K3Au3Sb2 (space group R-3m), +1.5% strain applied along the [0001] axis / PET-OMat-S (machine-learned potential) / strain energy: 0.623 meV atom⁻¹ / σ (uniaxial, tension positive): 0.414 GPa
C7Sn (space group Cm) / GFN1-xTB (tight binding) (remark: doubtful: it relaxed to a cell whose proportions differ from the given one's by over 8%) / mean density of states in a window of roughly ±0.2 eV centred on E_F: 0.270 states/eV per atom